ScOsB2 in Pnma, #62
functional: r²SCAN+rVV10
compression modulus: 245 GPa

Sc3UN4 in Cmmm, #65
functional: r2SCAN
compression modulus: 199 GPa

ordered Sr0.5Ca0.5O2 in C2, #5
functional: r2SCAN
compression modulus: 86 GPa

BaCaGe in Pnma, #62
functional: r2SCAN
compression modulus: 32 GPa